DFT results

We ran DFT-PBE on Ta4OsFe2Ir (space group R-3m, no. 166) (-3.6% uniaxial deformation along [0001]) and found that its density of states within about 0.2 eV of the Fermi energy is 0.820 states/eV per atom, its spin polarization near the Fermi level is 28.46 %, its maximum site-projected spin moment is 1.765 μ_B, its E_strained − E_unstrained is 16.01 meV/atom and its uniaxial stress (+ tensile, − compressive) is -9.659 GPa.

When Pt3NiAl4 (space group R3) is calculated with DFT-r2SCAN, the density of states within about 0.2 eV of the Fermi energy is 0.179 states/eV per atom.

When Si3GeSn2 (space group Imm2) (+1.5% uniaxial strain along [010]) is calculated with PW91+SOC, the density of states within about 0.2 eV of the Fermi energy is 0.092 states/eV per atom.

When Rb4PCl (space group P-6m2, no. 187) is calculated with DFT-PBE, the density of states within about 0.2 eV of the Fermi energy is 0.079 states/eV per atom.

We ran rev-vdW-DF2 on MgAl (space group Fd-3m, no. 227) (remark: doubtful) and found that its density of states within about 0.2 eV of the Fermi energy is 0.413 states/eV per atom.

When HfSi (space group P63/mmc) (at 3 GPa) is calculated with DFT-PBE (remark: doubtful: the k-mesh, or the interpolation on it, may be too coarse), the density of states within about 0.2 eV of the Fermi energy is 0.335 states/eV per atom and the average vF is 4.629 10⁵ m/s.

We ran revTPSS on vanadium(IV) oxide(R) (biaxial ε∥ = +1.2%, (001) plane) and found that its density of states within about 0.2 eV of the Fermi energy is 0.491 states/eV per atom, its spin polarization near the Fermi level is 99.57 % and its maximum site-projected spin moment is 1.071 μ_B.

We ran DFT (LDA) on IrCu (space group P-6m2, no. 187) (-1.5% uniaxial deformation along [1-100]) and found that its density of states within about 0.2 eV of the Fermi energy is 1.174 states/eV per atom and its average vF is 3.085 10⁵ m/s.

When AgAl (space group Pm) (-1.5% biaxial strain in the (001) plane) is calculated with DFT-PBEsol, the density of states within about 0.2 eV of the Fermi energy is 0.279 states/eV per atom, the E_strained − E_unstrained is 3.744 meV/atom and the mean in-plane stress σ∥ (positive = tensile) is -2.495 GPa.

We ran DFT-PBEsol on B2 osmium monosilicide (remark: doubtful) and found that its density of states within about 0.2 eV of the Fermi energy is 0.147 states/eV per atom.

When PbSi3C (space group C2/m, no. 12) (at 8 GPa) is calculated with rev-vdW-DF2, the density of states within about 0.2 eV of the Fermi energy is 0.223 states/eV per atom.

When FeWSn2 (space group P2_1, no. 4) (biaxial ε∥ = +2.4%, (010) plane) is calculated with SCAN, the density of states within about 0.2 eV of the Fermi energy is 0.534 states/eV per atom, the spin polarization near the Fermi level is -22.89 % and the maximum site-projected spin moment is 2.665 μ_B.

We ran AM05 on CdSiP2 (cadmium silicon diphosphide) (space group R3m, no. 160) and found that its density of states within about 0.2 eV of the Fermi energy is 0.274 states/eV per atom and its average vF is 3.616 10⁵ m/s.

We ran PW91 on La2MnCoSi2 (space group P-4m2, no. 115) (biaxial ε∥ = +1%, (001) plane) and found that its density of states within about 0.2 eV of the Fermi energy is 0.899 states/eV per atom, its spin polarization near the Fermi level is -33.09 % and its maximum site-projected spin moment is 1.035 μ_B.

When LaNi2Ge2 (space group I4/mmm) (at 8 GPa) is calculated with r2SCAN+rVV10, the density of states within about 0.2 eV of the Fermi energy is 0.686 states/eV per atom.

When CoNiSe2 (space group P-3m1, no. 164) (biaxial ε∥ = -1%, (0001) plane) is calculated with DFT-PBEsol, the density of states within about 0.2 eV of the Fermi energy is 0.854 states/eV per atom, the average vF is 3.246 10⁵ m/s, the E_strained − E_unstrained is 2.075 meV/atom and the mean in-plane stress σ∥ (positive = tensile) is -2.166 GPa.

We ran DFT-PBEsol on Mg2TiB6 (space group Cmmm, no. 65) and found that its density of states within about 0.2 eV of the Fermi energy is 0.217 states/eV per atom.

We ran DFT-PBEsol on GaSb (gallium(III) antimonide) (space group P4/mmm, no. 123) (at 6 GPa) and found that its density of states within about 0.2 eV of the Fermi energy is 0.450 states/eV per atom.

When NbTaCSi (space group R3m, no. 160) is calculated with DFT (LDA), the density of states within about 0.2 eV of the Fermi energy is 0.674 states/eV per atom and the average vF is 4.956 10⁵ m/s.

We ran DFT-r2SCAN on CsCl-type nickel beryllide and found that its density of states within about 0.2 eV of the Fermi energy is 0.445 states/eV per atom and its average vF is 4.309 10⁵ m/s.

When Co2CTe (space group Pmn2_1, no. 31) is calculated with RPBE, the density of states within about 0.2 eV of the Fermi energy is 0.658 states/eV per atom.

We ran DFT-PBEsol on MoP (space group P-6m2) (-1.2% biaxial strain in the (0001) plane) and found that its density of states within about 0.2 eV of the Fermi energy is 0.362 states/eV per atom, its average vF is 6.597 10⁵ m/s, its E_strained − E_unstrained is 5.310 meV/atom and its mean in-plane stress σ∥ (positive = tensile) is -4.883 GPa.

We ran DFT-r2SCAN on RuAu4 (space group R-3m, no. 166) (biaxial ε∥ = +0.75%, (0001) plane) and found that its density of states within about 0.2 eV of the Fermi energy is 0.502 states/eV per atom, its spin polarization near the Fermi level is -23.84 % and its maximum site-projected spin moment is 1.462 μ_B.

When ThCr2Si2-type BaCo2As2 is calculated with DFT-PBEsol, the density of states within about 0.2 eV of the Fermi energy is 0.883 states/eV per atom, the spin polarization near the Fermi level is 26.64 % and the maximum site-projected spin moment is 0.318 μ_B.

We ran DFT-r2SCAN on hcp zirconium and found that its density of states within about 0.2 eV of the Fermi energy is 0.837 states/eV per atom.

When GeInSbTe4 (space group R3m, no. 160) (same cell size and shape as GeBiSbTe4) is calculated with rVV10 (remark: doubtful), the density of states within about 0.2 eV of the Fermi energy is 0.647 states/eV per atom.

We ran DFT (LDA) on AsRuO3 (space group R3m, no. 160) (+1.6% biaxial strain in (0001), no Poisson relaxation) and found that its density of states within about 0.2 eV of the Fermi energy is 0.630 states/eV per atom, its E_strained − E_unstrained is 6.440 meV/atom and its mean in-plane stress σ∥ (positive = tensile) is 5.396 GPa.

When LuIn2Ga (space group P4/mmm) is calculated with PW91, the density of states within about 0.2 eV of the Fermi energy is 0.397 states/eV per atom, the average vF is 7.636 10⁵ m/s, the GH is 24.76 GPa, the polycrystalline Young's modulus (Hill) is 65.16 GPa, the elastic modulus C11 is 93.78 GPa and the elastic modulus C12 is 36.40 GPa.

When PrAu2Al2 (space group P4/nmm, no. 129) (biaxial ε∥ = +1.5%, (110) plane) is calculated with DFT-PBEsol (remark: doubtful), the density of states within about 0.2 eV of the Fermi energy is 1.868 states/eV per atom and the E_strained − E_unstrained is -0.901 meV/atom.

When Y2Re4SiGeC2 (space group Amm2) is calculated with DFT-PBEsol (remark: doubtful: the average over energy may be far from the value at the Fermi level itself, and can even change the other way), the density of states within about 0.2 eV of the Fermi energy is 0.489 states/eV per atom.

When InAl3C3 (space group P-6m2) (-1% uniaxial strain along [0001]) is calculated with PW91, the density of states within about 0.2 eV of the Fermi energy is 0.235 states/eV per atom.

We ran DFT (LDA) on ReSTe (space group P-3m1) and found that its density of states within about 0.2 eV of the Fermi energy is 0.663 states/eV per atom.